crystal; method; work of separation [J/m²]; shortest nearest-neighbour distance across the interface [Å]; interface dipole potential step ΔV [eV]
Si₃N₄ (101̄0) [P6₃/m]/MgF₂ (100) [P4₂/mnm] junction, fit 2; r2SCAN+rVV10; 1.22; 1.67; 1.91